First-principles data

Ge2O6Sn (space group C2, No. 5) was studied in DFT (PBEsol), where its calculated direct band gap equals 2.642 eV.

Mg2O3Zn (space group P-3m1, No. 164) (-0.8% strain applied along the [0001] axis) was studied in GW (G₀W₀@PBE), where its calculated direct band gap equals 5.396 eV.

When Al2Se3 (defect wurtzite, P63mc) is measured, the band gap is 3.1 eV (300 K). Al2Se3 (space group R-3c) was studied in HSE06@PBE, where its calculated direct band gap equals 2.295 eV.

Hf3ZrO8 (space group I-42m) (-1.5% biaxial strain in the (100) plane) was studied in GLLB-SC, where its calculated direct band gap equals 7.571 eV.